Computed values

1. CsCdAuS2 (space group Cmme): r2SCAN+rVV10 magnetization M 0.0 Bohr magnetons per atom
2. monoclinic NiFeS₄ (space group P2₁/c): HSE06 magnetization M 0.0 Bohr magnetons per atom
3. hexagonal Ni₃Si (space group P6₃/mmc): r2SCAN magnetization M 0.0 Bohr magnetons per atom
4. cubic PdBe₃B (space group P2₁3): r2SCAN magnetization M 0.0 Bohr magnetons per atom
5. orthorhombic Fe₅Si₃ (space group Cmcm): r2SCAN magnetization M 0.0 Bohr magnetons per atom [expt.: Fe5Si3 (D8_8 (Mn5Si3 type), P63/mcm): saturation moment per atom = 0.606 μB (0 K)]
6. orthorhombic AgInTe (space group Pnma): r2SCAN+rVV10 magnetization M 0.0 Bohr magnetons per atom
7. triclinic LiCdBO₃ (space group P1̄): r2SCANh magnetization M 0.0 Bohr magnetons per atom
8. LaAc3Fe4O12 (space group P42/nmc): HSE06 magnetization M 0.0 Bohr magnetons per atom
9. monoclinic RbFe(O₂)(S₂O₆) (space group P2/m): HSE06 magnetization M 0.4 Bohr magnetons per atom
10. monoclinic Na₂CaFe₂O₅ (space group C2): r2SCAN+U magnetization M 0.0 Bohr magnetons per atom
11. RbMgP (space group P4/nmm): LAK magnetization M 0.0 Bohr magnetons per atom
12. monoclinic CsRbCuP (space group P2₁/m): r2SCAN magnetization M 0.0 Bohr magnetons per atom
13. ScWC2 (space group R-3m): PBE magnetization M 0.0 Bohr magnetons per atom
14. tetragonal WOF₄ (space group I4): r2SCAN magnetization M 0.0 Bohr magnetons per atom
15. infinite-layer NdNiO₂: r2SCAN+U (remark: 4f moments left out) magnetization M 0.0 Bohr magnetons per atom
16. trigonal AlSiCN (space group P3m1): HSEsol magnetization M 0.0 Bohr magnetons per atom
17. YScCl3 (space group C2/m): r2SCAN+rVV10 magnetization M 0.0 Bohr magnetons per atom
18. trigonal Li₃BN₂ (space group P3̄m1): r2SCAN magnetization M 0.0 Bohr magnetons per atom
19. monoclinic MgTiNb₂S₆ (space group Cm): r2SCAN magnetization M 0.0 Bohr magnetons per atom
20. orthorhombic Cs₂Cu₃S₄ (space group Fmmm): r2SCAN magnetization M 0.0 Bohr magnetons per atom
21. monoclinic Cs₂Cr₃S₄ (space group Cm): r2SCAN+rVV10 magnetization M 0.0 Bohr magnetons per atom
22. KBiF6 (space group P42/mcm): PBE magnetization M 0.0 Bohr magnetons per atom
23. monoclinic Sr₂LaOsO₆ (space group P2₁/c): r2SCAN magnetization M 0.0 Bohr magnetons per atom
24. ScTi3S6 (space group P1): PBE magnetization M 0.0 Bohr magnetons per atom
25. cubic Lu₃InN₄ (space group Pm3̄m): r2SCAN magnetization M 0.0 Bohr magnetons per atom
26. HfTiNi2Si2 (space group Pmn21): PBE magnetization M 0.0 Bohr magnetons per atom
27. CsAgPO4 (space group Cmme): HSE06 magnetization M 0.0 Bohr magnetons per atom
28. ScAlSi (space group P4/nmm): r2SCAN magnetization M 0.0 Bohr magnetons per atom
29. monoclinic CaBe₃F₈ (space group C2): HSE06 magnetization M 0.0 Bohr magnetons per atom
30. trigonal SnSeS (space group P3m1): HSE06 magnetization M 0.0 Bohr magnetons per atom
31. tetragonal Mn₄FeAl₃ (space group I4/mmm): r2SCAN magnetization M 1.7 Bohr magnetons per atom
32. Li2AlB2 (space group P-6m2): PBE magnetization M 0.0 Bohr magnetons per atom